Simulation summary

AM05 run on TaWCo4 (space group P-3m1) finished: calculated Eg = 0.0 eV
PBEsol run on CaZn4Al2 (space group I4/mmm), (101) surface, 12.3 Å film finished: E_surf = 0.9 J/m^2